Simulation summary

rev-vdW-DF2 predicts that Zr substituting for S in free-standing monolayer 2H-MoS2 has a stable charge state at midgap Fermi level of 0.00 e.
r²SCAN+rVV10 gives Al_ads on free-standing monolayer puckered SnSe a stable charge state at midgap Fermi level of 1 e.
HSE06 hybrid DFT predicts that an adsorbed aluminum atom on a freestanding β-Sb monolayer has a stable charge state at midgap Fermi level of 0.00 e, an upper limit of the stable charge-state range of 1 e and a most negative stable charge state of -1 e.
HSE06 hybrid DFT predicts that a molybdenum dopant on a magnesium site in MgZn7Se8 [F-43m] (chemically ordered alloy, elemental reservoirs (Δμi = 0 for all species)) (remark: a hybrid suits this metal reservoir poorly; not checked against measurements) has a most stable charge state with the Fermi level at midgap of 1 e, a defect formation energy at the valence band maximum (q = +2) of 1.73 eV and a defect formation energy at the valence band maximum (q = +1) of 2.68 eV.
dielectric-dependent range-separated hybrid r²SCAN predicts that a lone Pt adatom on free-standing Cairo-pentagonal monolayer PdSe2 has a stable charge state at midgap Fermi level of 0.00 e, an upper limit of the stable charge-state range of 1 e and a most negative stable charge state of -1 e.
r²SCAN+rVV10 predicts that substitutional Cr on the Mo site of freestanding single-layer Janus MoSSe (2H phase) has a stable charge state at midgap Fermi level of 0.00 e.
r²SCAN+rVV10 predicts that Mg substituting for Se in free-standing monolayer 2H-WSe2 has a stable charge state at midgap Fermi level of 0.00 e.
r²SCAN+rVV10 predicts that Ta on W's site in free-standing monolayer WS2 (2H) under 2% biaxial compression has a stable charge state at midgap Fermi level of -1 e.
rev-vdW-DF2 gives potassium adatom on free-standing single-layer 1T-SnSe2 a stable charge state at midgap Fermi level of 1 e.
HSE06 hybrid DFT predicts that OH on S's site in free-standing monolayer SnS (puckered) has a stable charge state at midgap Fermi level of 1 e, an upper limit of the stable charge-state range of 1 e and a most negative stable charge state of -1 e.
r²SCAN with HSE06 band edges predicts that an arsenic dopant on an oxygen site in HfZrO4 [P-1] (ordered alloy, Wyckoff position 2i with 1 Hf, 2 Zr and 1 O neighbors at an average distance of 2.20 Å, chemical potentials of the pure elements) (remark: not checked against measurements) has a most stable charge state with the Fermi level at midgap of 2 e.
HSE06 hybrid DFT predicts that O on N's site beside O on N's site in free-standing monolayer h-BN (remark: a charge is only barely stable) has a stable charge state at midgap Fermi level of 0.00 e, an upper limit of the stable charge-state range of 2 e and a most negative stable charge state of -1 e.
HSE06 hybrid DFT predicts that substitutional defect In_Se in an unsupported 1T-PtSe2 sheet one monolayer thick has a stable charge state at midgap Fermi level of 0.00 e, an upper limit of the stable charge-state range of 1 e and a most negative stable charge state of -1 e.
r²SCAN with HSE06 band edges gives an interstitial gold atom in MgZnO2 [Pmc21] (chemically ordered alloy, elemental reservoirs (Δμi = 0 for all species)) (remark: a lower state may be missing; not checked against measurements) a most stable charge state with the Fermi level at midgap of 1 e.
HSE06 hybrid DFT predicts that a single Br atom adsorbed on a suspended 2H-MoTe2 monolayer (remark: a further charge may be stable) has a stable charge state at midgap Fermi level of -1 e, an upper limit of the stable charge-state range of 1 e and a most negative stable charge state of -1 e.